4H-SiC (space group P63mc), In on C's site, 4H polytype, hexagonal (h) C site, charge -1
functional: r²SCAN
interatomic separation r(In-Si) for the 3 Si atoms closest to In: 2.25 Å
force constant k of the In–Si stretch (3 nearest Si atoms): 17.3 eV/Å²
separation between indium and its 4th closest neighboring silicon atom: 2.27 Å
bond-stretching force constant k between In and its 4th closest Si atom: 15.6 eV/Å²

zinc-blende GeSi (space group F-43m), indium dopant on a germanium site, ordered structure, -1 charge state
functional: r²SCAN
interatomic separation r(In-Si) for the 4 Si atoms closest to In: 2.52 Å
force constant k of the In–Si stretch (4 nearest Si atoms): 7.4 eV/Å²

diamond cubic Si (space group Fd-3m), In on Si's site, charge -1
functional: PBEsol
interatomic separation r(In-Si) for the 4 Si atoms closest to In: 2.50 Å
force constant k of the In–Si stretch (4 nearest Si atoms): 7.5 eV/Å²